When CoAl [Pm-3m, No. 221] (under uniaxial tension along [221], all other stress components relaxed) is calculated with RPBE, the tensile stress (true) at 1% extension is 2.90 GPa, the tensile stress (true) at 2.5% extension is 6.93 GPa, the tensile stress (true) at 5% extension is 12.6 GPa, the tensile stress (true) at 7.5% extension is 17.2 GPa, the tensile stress (true) at 10% extension is 20.7 GPa and the tensile stress (true) at 12.5% extension is 23.2 GPa.

We ran HSE06 on a Si antisite on the C site adjacent to Ti incorporated on the Si sublattice in 4H-SiC (lowest-energy structure taken separately for each charge) (remark: not checked against measurements) and found that its donor level (+/0) above Ev is 0.72 eV, its pressure coefficient of ε(+1/0) − EV is 5 meV/GPa and its pressure coefficient of the depth of the (+1/0) charge transition level below the conduction band edge is -3 meV/GPa.

When isolated N2 molecule on an unsupported 1H-MoS2 monolayer containing a vacancy of one Mo together with all six of its S neighbours is calculated with HSE06-D3(BJ) on r2SCAN+rVV10 geometries (remark: r2SCAN+rVV10 missed its lab check on the few such cases measured; the molecule can also react with the sheet), the physisorption energy E_phys (negative if exothermic) is -0.193 eV.

When the band of the up-and-down vibration of H bonded to three Ru (one mode per cell) at the reacting site after the step H2O → OH* + H* (H2O dissociates at a bond to H) on bare Ru(0001) (1.0 nm² cell) is calculated with r2SCAN+rVV10 (remark: not checked against measurements; the product may have lower forms), the IR intensity per cell from the dynamic dipole normal to the surface is 0.3 km/mol.

When the reaction NiCp(NO)* → Ni(NO)* + (Cp)* on Ni/Si-terminated NiSi(111) precovered with 4.3 I per nm² (1.16 nm² cell) is calculated with RPBE//rev-vdW-DF2 (remark: the layer rearranges into a higher form than its reference, and a lower one may exist; the saddle has no imaginary mode on a rigid slab; DFT didn't follow the whole path; the saddle is mainly another motion than the bond's breaking; further bonds break past the saddle), the ETS − EIS, with the adsorbed reactant as initial state is 1.95 eV.

When an O atom (bonded to 1 Ga and 2 Zn; to 1 In, 1 Ga and 2 Zn without the defect; 2.88 Å from the defect) at an O vacancy with one H 4.3 Å away (charge -1; as H on metal; the missing O was bonded to 2 In and 2 Zn; the metals nearest to the vacant site are In at 1.7 Å, Zn at 1.9 Å, Zn at 2.0 Å, Zn at 2.6 Å and Zn at 3.3 Å) in amorphous In-Ga-Zn oxide (In:Ga:Zn = 1:1:2) is calculated with r²SCAN (remark: such values missed their lab check; a learned potential made the glass; it may ionize in a larger cell; metals trap two of the electrons, and in HSE06 such forms are almost never as stable as charge +1; includes a lasting rearrangement of the glass), the ¹⁷O quadrupolar coupling constant C_Q is -3.75 MHz and the asymmetry parameter η of the electric field gradient tensor is 0.61.

When Mg incorporated on the In sublattice adjacent to Mo incorporated on the In sublattice in c-In2O3 (charge +1, spin 1/2, on the In site with 6 O at a mean 2.18 Å and the In site with 6 O at a mean 2.19 Å, about C1 symmetry, nucleus: O with 1 Mo at 1.97 Å and 3 In at 2.27 to 2.36 Å, 1.97 Å from the atom with the most spin) is calculated with HSE06, the ¹⁷O HFC principal value Aii (lowest in magnitude) is 2.56 MHz, the ¹⁷O principal hyperfine coupling constant (middle by magnitude) is 4.80 MHz, the ¹⁷O A-tensor eigenvalue of largest magnitude is -16.4 MHz and the core-polarization contribution to the ¹⁷O isotropic hyperfine coupling constant is 3.17 MHz.

When the Cd interstitial in TaN [P-62m, No. 189] is calculated with RPBE on r2SCAN geometries (remark: not checked against measurements; may not be converged with the cell's size; it pushes an atom of N off its site), the heat of solution of Cd from bulk cadmium is 11.15 eV.

We ran harmonic transition-state theory on rev-vdW-DF2 on the reaction Hf(N(CH3)2)2(NH3)(Cp)* → Hf(HN(CH3)2)(N(CH3)2)(NH2)(Cp)* on Hf/N-terminated HfN(100) (remark: this method missed its lab check on barriers; a much lower path may exist; further bonds break past the saddle) and found that its decadic logarithm of the forward rate coefficient in s⁻¹ at 200 °C is 0.9, its decadic logarithm of the forward rate coefficient in s⁻¹ at 300 °C is 3.0, its decadic logarithm of the forward rate coefficient in s⁻¹ at 400 °C is 4.5 and its decadic logarithm of the backward rate coefficient in s⁻¹ at 300 °C is -2.5.

When Cl transfer to the surface (SiH3Cl* → SiH3* + Cl*) on the Si-terminated (112) slab of tetragonal MoSi2 with a preadsorbed Br layer of 6.5 atoms nm⁻² (cell cross-section 1.24 nm^2) is calculated with harmonic transition-state theory on optB88-vdW//rev-vdW-DF2 (remark: the same calculation in rev-vdW-DF2 missed its lab check on clean surfaces' barriers; the surface itself rearranges; the layer rearranges into a higher form than its reference, and a lower one may exist; the layer has a lower arrangement that the search missed; the barrier may be too high, as the path starts above the reactants' lowest state), the log10 kb (s⁻¹ per site, unit coverages) at 300 °C is -4.7.

When Ir incorporated on the Si sublattice in hafnon (HfSiO4) is calculated with DD-RSH-CAM (remark: spin-orbit coupling matters here, and is left out; less sure for a partly filled d or f shell), the double donor level (2+/+) above Ev is 2.08 eV, the double donor level (2+/+) below Ec is 6.81 eV, the donor level (+/0) above Ev is 2.99 eV, the donor level (+/0) below Ec is 5.90 eV, the acceptor level (0/-) above Ev is 4.78 eV and the acceptor level (0/-) below Ec is 4.11 eV.

When the reaction Si-Si + HBr → Si-Br + H-Si of one molecule with one Si-Si bond in amorphous SiOₓ with x = 1.75 (modelled as Si40O70) (at one 2.32 Å bond picked as typical, with the attacked Si bonded to 3 O and 1 Si, and the leaving Si to 2 O and 2 Si at angles of 106°, 106° and 117° to the bond) is calculated with PBE0-D3(BJ) on r2SCAN+rVV10 geometries (remark: the glass is a bond-switching model), the calculated HOMO–LUMO gap at Γ of the initial molecule-free cell is 6.75 eV, the calculated Γ-point band gap of the supercell in the pre-reaction complex is 6.80 eV, the calculated gamma-point energy gap of the simulation cell at the TS geometry is 5.66 eV and the calculated Eg (supercell, Γ, product state) is 6.12 eV.

We ran PBEsol on the band of the symmetric Rh-C stretch of CH3 bonded to two Rh (one mode per cell) at the reacting site after the step AlMe3 → AlMe2* + Me* on clean (111) surface of rhodium (supercell cross-section 1.0 nm²) (remark: not checked against measurements; the product may have lower forms) and found that its IR intensity per cell from the dynamic dipole normal to the surface is 0.1 km/mol.

When the etch step (*Ge)2(*GeH)Ge(OH) + H2O(g) + NH3(g) → (*Ge)2Ge(OH)2 + *GeH2 + NH3(g) (H2O breaking the Ge-Ge dimer bond, with NH3 as the proton's relay) on Ge(100)-(2×1), with one H on each dimer atom (1.28 nm² cell) is calculated with RPBE//r2SCAN+rVV10 (remark: r2SCAN+rVV10 missed its lab check on barriers; a higher saddle may lie on the way; other bonds change too; the saddle covers only part of the step), the activation energy Ea with respect to the adsorbed reactant state is 1.08 eV, the relative TS energy (separated reactants = 0) is 0.81 eV and the E(TS) − E(adsorbed products) is 0.68 eV.

We ran HSE06 on r2SCAN geometries on a Ga atom (bonded to 4 O; 3.68 Å from the defect) at an O vacancy (charge +2; the missing O was bonded to 2 Ga and 1 Zn; nearest metals Ga at 2.0 Å, Ga at 2.1 Å, Zn at 2.1 Å, Ga at 2.2 Å and Ga at 3.2 Å) in amorphous Ga-Zn-O with Ga:Zn = 1:1 (remark: such values missed their lab check; a learned potential made the glass; includes a lasting rearrangement of the glass) and found that its ⁷¹Ga C_Q is -14.6 MHz.

When the etch step (*Si)2SiCl2 + HCl(g) → (*Si)SiCl3 + *SiH (HCl breaking the Si-Si back bond; once the site has reacted with 1 Cl2) on Si0.5Ge0.5(100)-(2×1), with one Cl on each dimer atom (at the Si that starts bonded to Cl at 2.04, Cl at 2.06, Si at 2.33 and Si at 2.33 Å, whose 2.33 Å bond breaks, 1.22 nm² cell) is calculated with r2SCAN+rVV10 (remark: not checked against measurements; includes the strain of a crowded layer; one random arrangement of the alloy), the adsorption energy of the pre-reaction complex (negative if exothermic) is -0.18 eV, the relative energy of the product (separated reactants = 0) is -0.81 eV and the reaction energy E_rxn of product formation at the best site located, referenced to infinitely separated reactants is -1.10 eV.